Simulation summary

LuAgCs$_2$Br$_6$ (Fm$\bar{3}$m) by r2SCAN+rVV10 => Lu–Br nearest-neighbor distance 2.72 angstrom, Ag–Br nearest-neighbor distance 2.81 angstrom, Cs–Br nearest-neighbor distance 3.91 angstrom